First-principles data

Formula  Symmetry  System  Theory  Remark  Result
rhombohedral SrPdSb2O6  R3  -  vdW-DF2  -  E_form -1.51 eV atom⁻¹
tetragonal Ni5Au2Sb  I4/mmm  -  PBEsol  -  mean atomic volume 13.1 Å3/atom
cubic CuVO3  Im-3  biaxial ε∥ = -3%, (001) plane  r²SCAN  -  density of states within about 0.4 eV of the Fermi energy 0.454 states/eV per atom; average in-plane stress (σxx + σyy)/2 (tensile > 0) -16.17 GPa
orthorhombic Pt3CuNi4  Pmm2  -  PBEsol  without LO-TO splitting  highest-frequency Γ mode without LO–TO splitting 261 cm^-1
tetragonal Ag6CdAl  P4/mmm  -  r²SCAN  -  mean atomic volume 17.3 Å3/atom
orthorhombic RuNiCu  Imm2  +2.4% strain along [010], no Poisson relaxation  TPSS  -  density of states within about 0.2 eV of the Fermi energy 1.548 states/eV per atom; Fermi velocity averaged over the Fermi surface 2.017 10⁵ m/s
orthorhombic La4Y4SnGe3C2  Amm2  -  MACE-MPA-0 (machine-learned potential)  -  minimum optical phonon frequency ω_min at the Γ point (imaginary modes negative) 29.88 cm^-1
monoclinic C12H8AgN5O3  C2  pressurized to 3 GPa  SOGGA11  -  computed lowest direct band-gap energy E_dir 1.292 eV
trigonal Sr2MgS3  P-3m1  -  MS2  -  E_form -2.04 eV atom⁻¹
triclinic C9H8BrNO2  P-1  pressurized to 2 GPa  r2SCAN+D4  -  mh* (harmonic average over directions) 1.138 m_0
tetragonal Ta2Re  I4/mmm  -  LDA  -  Debye characteristic temperature from elastic data 352.2 K
Ir  -  biaxial ε∥ = +1.5%, (110) plane  MN12-SX  -  density of states within about 0.2 eV of the Fermi energy 0.641 states/eV per atom; Fermi velocity averaged over the Fermi surface 10.47 10⁵ m/s